Calculated properties

Crystal	Symmetry	Case	Functional	Remark	Result
NpBaP2O8	C2/c, #15	neutral V_Ba center, 48-atom cell	HISS	-	calculated maximum gap around the Fermi energy 2.018 eV; calculated energy gap between occupied and unoccupied states 2.018 eV; total spin moment m_s of the cell 10 μ_B; max. atomic spin moment m_s 2.598 μ_B
Pt2Fe2V	-	thin (001)-oriented layer, about 8 Å thick ({110} on the underlying tetragonal axes)	mBEEF	doubtful	work function Φ 4.8 eV
Ag3Pt2	P2/m, #10	neutral V_Ag center (site 3 of 3), 30-atom cell	HSE	-	density of states within about 0.4 eV of the Fermi energy 0.344 states/eV per atom
Cd2EuSb2	P-3m1, #164	neutral Cd_i center, 30-atom cell	GGA-PBEsol	doubtful	density of states within about 0.4 eV of the Fermi energy 0.828 states/eV per atom
TaInO3(100) surface	C2/m, #12	9.5 Å film	HISS	-	calculated VBM–CBM gap 1.6 eV
HgSnSe	P3m1	(11-20) surface, 8.3 Å film	HSE	-	IP 5.0 eV
Cu4Sc3Si4	C2/m, #12	Ge_Si center (3-fold site), 1 in 12	DFT-LDA	doubtful: it includes the strain energy of another functional's geometry	substitution energy 0.1 eV
CaSr5O6(010) surface	C2/m, #12	16.1 Å film	HSE	-	mean nearest-neighbour (NN) spacing 2.444 Å; slab thickness d between the centres of the outermost atoms 14.23 Å; minimum interatomic distance 2.280 Å
AlAg2AsS4	P1, #1	-	DFT-LDA	-	calculated maximum gap around the Fermi energy 1.111 eV; calculated energy gap between occupied and unoccupied states 1.111 eV
hexagonal perovskite Ta4Ba5O15	-	-	MACE-MPA-0+D3(BJ) (machine-learned potential)	-	formation energy -3.2 eV/atom
Mg2La3In4	C2/m	neutral La vacancy (site 2 of 2), 36-atom cell	HSEsol	-	density of states within about 0.4 eV of the Fermi energy 0.531 states/eV per atom
IrBaAs2	-	thin (001)-oriented layer, about 11 Å thick (on the ordered crystal's own axes), with Co for the outermost Ir	HSE	-	calculated VBM–CBM gap 0.0 eV